First-principles data

Within PBEsol+D3(BJ), zinc-blende CdS is found to have a shear modulus (Hill average) of 15.55 GPa, a Young's modulus (Hill average) of 43.56 GPa, an elastic constant C11 of 83.04 GPa, an elastic constant C12 of 68.25 GPa, an elastic constant C44 of 25.43 GPa and a Poisson's ratio (Hill average) of 0.401. In experiments on CdS (P63mc), the shear modulus is 15 GPa and the Young's modulus is 41 GPa (polycrystal, 298 K). In experiments on CdS (hexagonal, P63mc), the Poisson's ratio is 0.38 (293 K, polycrystal average from single-crystal data).
Within PET-OMat-S (machine-learned potential), In3 N8 Sc3 Y2 (space group #25) is found to have a shear modulus (Hill average) of 102.1 GPa, a Young's modulus (Hill average) of 254.2 GPa, a Poisson's ratio (Hill average) of 0.245, a longitudinal speed of sound in a polycrystal of 6.994 km/s, a transverse speed of sound in a polycrystal of 4.065 km/s and an elastic Debye temperature of 572.3 K.